DFT results

ωB97M-V//ωB97X-D3(BJ) gives the gas-phase dissociative ionization e⁻ + nPrNH2 → CH3CH2CHNH2 + H⁺ + 2 e⁻ (parent molecule: propylamine) a 0 K thermochemical threshold energy of 17.30 eV. B2GP-PLYP-D3(BJ)//ωB97X-D3(BJ) predicts that the gas-phase dissociative ionization e⁻ + AlMe(NMe3) → Al(NMe3) + CH3⁺ + 2 e⁻ (remark: not checked against measurements) has a 0 K thermochemical threshold energy of 12.65 eV. ωB97M-V//ωB97X-D3(BJ) predicts that the electron-induced heterolytic cleavage CF3CH2CHF2 → CHF2CHCF3⁺ + H⁻ with isomerization of the cation in the gas phase (parent molecule: 1,1,1,3,3-pentafluoropropane) (remark: not checked against measurements) has a 0 K thermochemical threshold energy of 12.67 eV. ωB97M-V//ωB97X-D3(BJ) predicts that the gas-phase dissociative ionization e⁻ + (SiMe2OMe)2O → CH3OSi(CH3)OSi(CH3)2OCH3 + CH3⁺ + 2 e⁻ (parent molecule: 1,3-dimethoxytetramethyldisiloxane) (remark: not checked against measurements) has a 0 K thermochemical threshold energy of 13.89 eV. B2GP-PLYP-D3(BJ)//ωB97X-D3(BJ) gives the gas-phase dissociative ionization e⁻ + TeCl(OiPr) → Te(OiPr) + Cl⁺ + 2 e⁻ (remark: not checked against measurements) a 0 K thermochemical threshold energy of 15.55 eV. B2GP-PLYP-D3(BJ)//ωB97X-D3(BJ) predicts that Br atom elimination from ScCl2Br upon gas-phase electron capture to leave the ScCl2⁻ anion (remark: not checked against measurements) has a 0 K thermochemical threshold energy of 3.04 eV. B2GP-PLYP-D3(BJ)//ωB97X-D3(BJ) gives the gas-phase dissociative electron attachment e⁻ + ZnMe(O2CH) → Zn(O2CH)⁻ (rearranged) + CH3 (remark: not checked against measurements) a 0 K thermochemical threshold energy of 1.12 eV. PBE0-D3(BJ)//ωB97X-D3(BJ) predicts that the gas-phase dissociative electron attachment e⁻ + SbH(NHMe)2 → SbH(NHMe) + NHMe⁻ (remark: not checked against measurements) has a 0 K thermochemical threshold energy of 2.05 eV. PBE0-D3(BJ)//ωB97X-D3(BJ) gives the gas-phase ion-pair formation e⁻ + Si(nPr)(OMe)3 → Si(OMe)3⁻ + nPr⁺ (rearranged) + e⁻ (remark: not checked against measurements) a 0 K thermochemical threshold energy of 9.72 eV. B2GP-PLYP-D3(BJ)//ωB97X-D3(BJ) gives the electron-induced dipolar dissociation of gaseous AlBr3(C2H4) into Br⁻ and AlBr2(C2H4)⁺ (remark: not checked against measurements) a 0 K thermochemical threshold energy of 7.46 eV. CCSD(T)//ωB97X-D3(BJ) predicts that the dissociation of an isolated YFCl2 molecule into YFCl and Cl⁻ upon capture of a free electron (remark: not checked against measurements) has a 0 K thermochemical threshold energy of 1.76 eV. r2SCAN-D4//ωB97X-D3(BJ) gives the electron-induced dipolar dissociation of gaseous MoO(NH2) into O⁻ and Mo(NH2)⁺ (remark: not checked against measurements) a 0 K thermochemical threshold energy of 11.92 eV. ωB97M-V//ωB97X-D3(BJ) predicts that the gas-phase dissociative ionization e⁻ + SiCpH3 → SiH3⁺ + Cp + 2 e⁻ (remark: not checked against measurements) has a 0 K thermochemical threshold energy of 10.98 eV. CCSD(T)//ωB97X-D3(BJ) predicts that the gas-phase ion-pair formation e⁻ + SiMeBr → SiBr⁺ + CH3⁻ + e⁻ (remark: not checked against measurements) has a 0 K thermochemical threshold energy of 10.28 eV. PBE0-D3(BJ)//ωB97X-D3(BJ) predicts that the gas-phase dissociative electron attachment e⁻ + InBr3(PMe3) → InBr2(PMe3)⁻ + Br (remark: not checked against measurements) has a 0 K thermochemical threshold energy of 0.98 eV. r2SCAN-D4//ωB97X-D3(BJ) predicts that the gas-phase dissociative ionization e⁻ + PMe2(iPr) → PMe(iPr) + CH3⁺ + 2 e⁻ (remark: not checked against measurements) has a 0 K thermochemical threshold energy of 13.00 eV. r2SCAN-D4//ωB97X-D3(BJ) gives the gas-phase dissociative ionization e⁻ + InH(OtBu) → InH⁺ + OtBu + 2 e⁻ (remark: not checked against measurements) a 0 K thermochemical threshold energy of 9.89 eV. r2SCAN-D4//ωB97X-D3(BJ) predicts that the gas-phase dissociative ionization e⁻ + GaMe2(NiPr2) → GaMe2⁺ + NiPr2 + 2 e⁻ (remark: not checked against measurements) has a 0 K thermochemical threshold energy of 9.09 eV. PBE0-D3(BJ)//ωB97X-D3(BJ) gives the gas-phase ion-pair formation e⁻ + ScCl3(NHMe2) → ScCl3⁻ + HNMe2⁺ + e⁻ (remark: not checked against measurements) a 0 K thermochemical threshold energy of 7.97 eV. B2GP-PLYP-D3(BJ)//ωB97X-D3(BJ) predicts that the gas-phase dissociative electron attachment e⁻ + C6HF5 → C6HF4 (SMILES Fc1[c]cc(F)c(F)c1F) + F⁻ (parent molecule: pentafluorobenzene) (remark: not checked against measurements) has a 0 K thermochemical threshold energy of 1.93 eV. B2GP-PLYP-D3(BJ)//ωB97X-D3(BJ) gives the gas-phase dissociative ionization e⁻ + HfBr(NMe2) → HfBr⁺ + NMe2 + 2 e⁻ (remark: not checked against measurements; the spin-orbit correction may lower a closed shell slightly too much) a 0 K thermochemical threshold energy of 11.16 eV. CCSD(T)//ωB97X-D3(BJ) gives the gas-phase dissociative electron attachment e⁻ + PFCl2 → PCl2 + F⁻ (remark: not checked against measurements) a 0 K thermochemical threshold energy of 1.65 eV. CCSD(T)//ωB97X-D3(BJ) predicts that the fragmentation of gaseous V(SH)4 into V(SH)3 and SH⁻ upon electron capture (remark: not checked against measurements; some of this molecule's thresholds have a large triples correction) has a 0 K thermochemical threshold energy of 0.60 eV. B2GP-PLYP-D3(BJ)//ωB97X-D3(BJ) predicts that the dissociative (e,2e) ionization of gas-phase Te(SiH3)2 to SiH3⁺ and neutral Te(SiH3) (remark: not checked against measurements) has a 0 K thermochemical threshold energy of 10.71 eV. PBE0-D3(BJ)//ωB97X-D3(BJ) predicts that the dissociation of an isolated CoHCl2 molecule into CoCl2 and H⁻ upon capture of a free electron (remark: not checked against measurements) has a 0 K thermochemical threshold energy of 0.56 eV. ωB97M-V//ωB97X-D3(BJ) gives the gas-phase ion-pair formation e⁻ + AlMe(NH2)2 → Al(NH2)2⁺ + CH3⁻ + e⁻ (remark: not checked against measurements) a 0 K thermochemical threshold energy of 10.19 eV. ωB97M-V//ωB97X-D3(BJ) predicts that the gas-phase ion-pair formation e⁻ + AlCl2(NMe2) → AlCl2⁻ + NMe2⁺ + e⁻ (remark: not checked against measurements; a ground state's spin is unsure; the ion is taken intact, though it has a lower isomer) has a 0 K thermochemical threshold energy of 10.44 eV. ωB97M-V//ωB97X-D3(BJ) predicts that the gas-phase dissociative electron attachment e⁻ + TaCl4(dmp) → TaCl4 + dmp⁻ (dmp: 3-dimethylaminopropyl) (remark: not checked against measurements) has a 0 K thermochemical threshold energy of 3.17 eV. ωB97M-V//ωB97X-D3(BJ) gives the gas-phase dissociative ionization e⁻ + Nb(NtBu)Cl2 → Nb(NtBu)Cl⁺ + Cl + 2 e⁻ (remark: not checked against measurements) a 0 K thermochemical threshold energy of 11.78 eV. ωB97M-V//ωB97X-D3(BJ) predicts that the gas-phase reaction e + SbHCl2 → SbCl2 + H⁺ + 2e (remark: not checked against measurements) has a 0 K thermochemical threshold energy of 16.02 eV. PBE0-D3(BJ)//ωB97X-D3(BJ) gives the electron-induced dipolar dissociation of gaseous TiFCl3 into F⁻ and TiCl3⁺ (remark: not checked against measurements) a 0 K thermochemical threshold energy of 11.08 eV. r2SCAN-D4//ωB97X-D3(BJ) gives the electron-induced dipolar dissociation of gaseous CuFCl into F⁻ and CuCl⁺ (remark: not checked against measurements; an electronic state is unsure) a 0 K thermochemical threshold energy of 10.35 eV.